{"compound": "Co2HfSi2", "space_group": "I4/mmm", "system": "biaxially strained by -0.8% in the (001) plane", "method": "PBE", "cell volume per atom [Å³ per atom]": 13.2}
{"compound": "HfO8TiZr2", "space_group": "Cm", "system": "biaxially strained by +1.5% in the (010) plane", "method": "r2SCAN", "cell volume per atom [Å³ per atom]": 13.8}
{"compound": "Cu2NiPt", "space_group": "C2/m", "system": "biaxially strained by +1.5% in the (010) plane", "method": "PET-OMat-S (machine-learned potential)", "strain energy per atom [meV per atom]": 5.306, "average in-plane stress (tensile positive) [GPa]": 4.406}
{"compound": "Cu2HgSnS4", "space_group": "Pmn21", "method": "r2SCAN", "heat of formation [eV/atom]": -0.40}
{"compound": "high-temperature clinoenstatite (MgSiO3)", "space_group": "C2/c", "system": "+2% uniaxial strain along [010]", "method": "PBEsol", "a-axis length [Å]": 10.02, "b [Å]": 8.903, "unit-cell edge length c [Å]": 5.296, "ρ_calc [g/cc]": 3.051, "mean nearest-neighbour distance [Å]": 1.705, "shortest Mg–neighbor distance in the first coordination shell [Å]": 2.023, "observed": "unstrained MgSiO3 (enstatite, Pbca): density = 3.2 g/cm³ (approximate value)"}
{"compound": "ordered Mo0.5W0.5N", "space_group": "Pmm2", "method": "LDA", "ρ_calc [g/cc]": 13.00, "mean nearest-neighbour distance [Å]": 2.148, "a-axis length [Å]": 2.828, "b [Å]": 2.834, "unit-cell edge length c [Å]": 4.907, "average nearest-neighbor distance at the 6-coordinate Mo site [Å]": 2.171}
{"compound": "CCrMo3N3", "space_group": "Pm", "system": "at 6 GPa", "method": "PBEsol", "cell volume per atom [Å³ per atom]": 9.3}
{"compound": "O2Ti", "space_group": "Fd-3m", "system": "biaxially strained by +0.75% in the (001) plane", "method": "Buckingham (force field)", "strain energy per atom [meV per atom]": 0.250, "average in-plane stress (tensile positive) [GPa]": 0.211}
{"compound": "HgInNaSc", "space_group": "P4/nmm", "method": "PW91", "density of states within about 0.2 eV of the Fermi energy [states/eV per atom]": 0.564}
{"compound": "In2Ga2P3As", "space_group": "R3m", "system": "-3% uniaxial strain along [0001]", "method": "r2SCAN", "hole effective mass (harmonic mean over directions) [m₀]": 0.193, "strain energy per atom [meV per atom]": 9.213, "uniaxial stress (tension positive) [GPa]": -4.098}
{"compound": "Mo2SeTe3", "space_group": "P3m1", "system": "-0.75% biaxial strain in the (0001) plane", "method": "HSE06@PBE", "theoretical E_gap [eV]": 0.88}
{"compound": "La4P2Se3", "space_group": "P-6m2", "method": "MACE-MPA-0 (machine-learned potential)", "remark": "without LO-TO splitting", "ω_max(Γ) [cm⁻¹]": 209}
{"compound": "ordered Cd0.625Hg0.375Te", "space_group": "Pm", "system": "biaxially strained by +1.5% in the (010) plane", "method": "PET-OMAD-S (machine-learned potential)", "strain energy per atom [meV per atom]": 2.775, "average in-plane stress (tensile positive) [GPa]": 0.874}
{"compound": "HfNW", "space_group": "Cm", "method": "LDA", "density of states within about 0.2 eV of the Fermi energy [states/eV per atom]": 0.315}
{"compound": "BaCaHf2O6", "space_group": "Fm-3m", "system": "at the lattice parameters of BaCaTi2O6", "method": "rSCAN", "remark": "doubtful", "hole effective mass (harmonic mean over directions) [m₀]": 1.151}
{"compound": "ordered PtGe0.25Si0.75", "space_group": "R3m", "method": "PBE", "heat of formation [eV/atom]": -0.48}